Simulation summary

1. ScPt2Zn in I4/mmm: r2SCAN a-axis lattice constant 4.103 Å, c lattice constant 7.426 Å, ρ 13.29 g/cm3, mean nearest-neighbour distance 2.767 Å, distance from zinc to the closest atom in its first coordination shell 2.767 Å, maximum first-shell bond length around zinc 2.901 Å
2. trigonal PbSi₂SnTe₆ in P312: LDA heat of formation -0.14 eV per atom
3. orthorhombic BiF₆NO₂ in Cmmm, P = 1.5 GPa: r²SCAN-L calculated VBM–CBM gap 3.28 eV
4. tetragonal CoTi₂ in I4/mcm: r2SCAN DOS near EF (about ±0.2 eV) 1.118 states/eV per atom